Calculated properties

DFT-r2SCAN gives TiCo7 (P-6m2) (+1.5% biaxial strain in the (0001) plane) (remark: doubtful) a magnetic moment per atom of 1.21 μ_B/atom.